When SiCl2F2* → SiCl2F* + F* on the Si-terminated NiSi2(111) surface is calculated with rev-vdW-DF2 (remark: DFT didn't follow the whole path), the Si-F bond length in the transition state (breaking bond) is 1.79 Å, the magnitude of the imaginary frequency at the transition state in the rigid-slab approximation is 55 cm⁻¹, the net Bader charge of the adsorbate at the transition state is -0.55 e and the ΔE_ZPE‡ for the forward reaction is -0.05 eV. When SiF2N(CH3)2* → SiFN(CH3)2* + F* on the Si-terminated TaSi2(10-12) surface is calculated with rev-vdW-DF2, the Si-F bond length in the transition state (breaking bond) is 2.48 Å, the magnitude of the imaginary frequency at the transition state in the rigid-slab approximation is 62 cm⁻¹, the net Bader charge of the adsorbate at the transition state is -1.10 e and the ΔE_ZPE‡ for the forward reaction is -0.04 eV.